Simulation summary

| Formula | Space group | Case | Theory | Result |
|---|---|---|---|---|
| GaMg2 | P-62m, hexagonal | - | PBEsol, harmonic | lowest optical phonon at Γ (negative if imaginary) by PBEsol 70 cm⁻¹; highest phonon at Γ without the LO shift by PBEsol 256 cm⁻¹; lowest phonon among the waves that double the cell (negative if imaginary) by PBEsol -41 cm⁻¹; most imaginary phonon (negative, or 0 if there is none) by PBEsol -41 cm⁻¹; top of the phonon spectrum by PBEsol 275 cm⁻¹ |
| TiTaH4 | P4/mmm | element: H | PBEsol, harmonic | lowest optical phonon at Γ (negative if imaginary) by PBEsol 180 cm⁻¹; highest phonon at Γ without the LO shift by PBEsol 1396 cm⁻¹; lowest phonon among the waves that double the cell (negative if imaginary) by PBEsol 79 cm⁻¹; most imaginary phonon (negative, or 0 if there is none) by PBEsol 0 cm⁻¹; top of the phonon spectrum by PBEsol 1479 cm⁻¹; mean phonon frequency by PBEsol 920 cm⁻¹ |
| PbRb2F6 | P63mc, hexagonal | - | PBEsol, harmonic | lowest optical phonon at Γ (negative if imaginary) by PBEsol -44 cm⁻¹; highest phonon at Γ without the LO shift by PBEsol 492 cm⁻¹; lowest phonon among the waves that double the cell (negative if imaginary) by PBEsol -28 cm⁻¹; most imaginary phonon (negative, or 0 if there is none) by PBEsol -44 cm⁻¹; top of the phonon spectrum by PBEsol 498 cm⁻¹ |
| PtThSi | P-6m2, hexagonal | at: A | PBEsol, harmonic | lowest optical phonon at Γ (negative if imaginary) by PBEsol 49 cm⁻¹; highest phonon at Γ without the LO shift by PBEsol 317 cm⁻¹; lowest phonon among the waves that double the cell (negative if imaginary) by PBEsol 39 cm⁻¹; most imaginary phonon (negative, or 0 if there is none) by PBEsol 0 cm⁻¹; top of the phonon spectrum by PBEsol 356 cm⁻¹; mean phonon frequency by PBEsol 146 cm⁻¹ |